With HSE06, we obtain for an O atom (bonded to 1 Ga at 1.83 Å, 1 Zn at 2.04 Å and 1 In at 2.09 Å; 4.9 Å into the amorphous InGaZnO4 from the interface) in a stack of amorphous Al2O3 on amorphous InGaZnO4 (remark: one small model of the interface) an O IAO charge (ground state) of -0.96 e.

With HSE06, we obtain for an O atom (bonded to 2 Si at 1.61 to 1.65 Å with an angle of 137°; 2.3 Å from the defect's centre; 0.3 Å into the amorphous SiO2 from the interface) at an O vacancy with added H (charge -1; 1.1 Å into the Si from the interface) in a stack of atomistic model 2 of SiO2 on the (001) surface of silicon (remark: one small model of the interface; the passivant doesn't stay bonded at the defect) an O IAO charge (ground state) of -0.90 e.

Calculations on an O atom (bonded to 3 In at 2.06 to 2.13 Å; 3.1 Å from the defect's centre; 2.8 Å into the amorphous In2O3 from the interface) at an O vacancy with added NH (charge 0; 1.0 Å into the amorphous In2O3 from the interface) in a stack of amorphous HfO2/amorphous In2O3 heterostructure with HSE06 (remark: one small model of the interface) yield an O IAO charge (ground state) of -0.83 e.

Calculations on an O atom (bonded to 2 Si at 1.59 to 1.60 Å with an angle of 147°; 6.4 Å into the amorphous SiO2 from the interface) in a stack of amorphous La2O3/amorphous SiO2 heterostructure with HSE06 (remark: one small model of the interface) yield an O IAO charge (ground state) of -0.94 e.

With HSE06, we obtain for an O atom (bonded to 1 Al at 1.78 Å and 1 Ga at 1.85 Å with an angle of 121°; 0.9 Å into the amorphous Al2O3 from the interface at the Ga face (0001) of GaN) in a stack of GaN(0001)–Al2O3 interface structure (remark: one small model of the interface; the glass has partly ordered) an O IAO charge (ground state) of -0.85 e.

Calculations on an O atom (bonded to 1 Si at 1.61 Å and 2 In at 2.17 to 2.22 Å; 0.5 Å into the amorphous InGaZnO4 from the interface) in a stack of model 2 of the amorphous SiO2/amorphous InGaZnO4 heterostructure with HSE06 (remark: one small model of the interface) yield an O IAO charge (ground state) of -0.89 e.

With HSE06, we obtain for an O atom (bonded to 2 Hf at 1.92 to 2.01 Å with an angle of 138°; 2.6 Å into the amorphous HfO2 from the interface) in a stack of HfO2 on InAs(001) with In termination (remark: one small model of the interface) an O IAO charge (ground state) of -0.74 e.

With HSE06, we obtain for an O atom (bonded to 2 Si at 1.64 Å with an angle of 164°; 2.4 Å into the amorphous SiO2 from the Si/SiO2 interface at the channel's upper face) in a stack of Hf0.5Zr0.5O2/SiO2 (IL)/Si(001) (remark: one small model of the interface) an O IAO charge (ground state) of -0.91 e.

Calculations on an O atom (bonded to 3 Al at 1.72 to 1.82 Å; 2.4 Å from the defect's centre; 2.6 Å into the amorphous Al2O3 from the interface) at an O dangling bond (backed by one Al) (charge -1; 1.3 Å into the amorphous Al2O3 from the interface) in a stack of amorphous Al2O3 on monolayer MoS2 with HSE06 on HSE06+D3(BJ) geometries (remark: one small model of the interface) yield an O IAO charge (ground state) of -0.93 e.

With HSE06, we obtain for an O atom (bonded to 2 Si at 1.60 to 1.61 Å with an angle of 131°; 4.4 Å from the defect's centre; 2.0 Å into the amorphous SiO2 from the interface) at an O vacancy (charge +2; 0.7 Å into the amorphous SiO2 from the interface) in a stack of orthorhombic Hf0.5Zr0.5O2(100) on amorphous SiO2 (remark: one small model of the interface; the alloy is an ordered stand-in; atoms move off their sites) an O IAO charge (ground state) of -0.92 e.

Calculations on an O atom (bonded to 2 Si at 1.61 to 1.64 Å with an angle of 125°; 2.4 Å into the amorphous SiO2 from the SiO2/HfO2 interface nearest the channel's lower face) in a stack of HfO2/SiO2 (IL)/Si(001) with HSE06 (remark: one small model of the interface) yield an O IAO charge (ground state) of -0.92 e.

Calculations on an O atom (bonded to 3 Hf at 2.00 to 2.11 Å; 3.8 Å from the defect's centre; 4.4 Å into the amorphous HfO2 from the interface) at an O dangling bond (backed by three Hf) (charge -1; 2.0 Å into the amorphous HfO2 from the interface) in a stack of a-HfO2-coated WS2 monolayer with HSE06 on HSE06+D3(BJ) geometries (remark: one small model of the interface) yield an O IAO charge (ground state) of -0.72 e.